| compound | space group | case | method | result |
|---|---|---|---|---|
| AlGaN₂ | P3m1 | P on the N site (next to 3 Al and 1 Ga), site fraction 1/18 | SevenNet-0+D3(BJ) (machine-learned potential) | energy of substitution 4.44 eV |
| La4Se3S | Pm-3m | - | GGA-PBE | N(E) within ~0.4 eV of E_F 0.621 states/eV per atom |
| Sn₂Al₂WTi | Cc | - | PBEsol+SOC | N(E) within ~0.4 eV of E_F 0.544 states/eV per atom |
| In2Ga2AlP2As3 | Cm | - | PET-OMAD-S (machine-learned potential) | mean atomic volume 23.7 Å³ per atom |